Simulation summary

Q: What does the RPA on a reaction (on r2SCAN's orbitals) give for cubic RhPS (space group No. 198)?
A: The reaction energy ΔE for decomposition releasing solid S in the random-phase approximation is 1.07 eV per S atom.

Q: What does the RPA on a reaction (on r2SCAN's orbitals) give for gudmundite (FeSbS)?
A: The reaction energy ΔE for decomposition releasing solid S in the random-phase approximation is 1.18 eV per S atom.

Q: What does the RPA on a reaction (on r2SCAN's orbitals) give for tetragonal NaCsS (space group No. 129)?
A: The reaction energy ΔE for decomposition releasing solid S in the random-phase approximation is 4.01 eV per S atom.

Q: What does the RPA on a reaction (on r2SCAN's orbitals) give for triclinic ScSbS$_4$ (space group No. 2)?
A: The reaction energy ΔE for decomposition releasing solid S in the random-phase approximation is -0.94 eV per S atom.

Q: What does the RPA on a reaction (on r2SCAN's orbitals) give for arsenopyrite (iron arsenic sulfide)?
A: The reaction energy ΔE for decomposition releasing solid S in the random-phase approximation is 0.94 eV per S atom.